Compound	Space group	Theory	Mean density of states in a window of roughly ±0.2 eV centred on E<sub>F</sub> [states/eV per atom]
germanium ditelluride	P4<sub>2</sub>/mnm	SOGGA11	0.834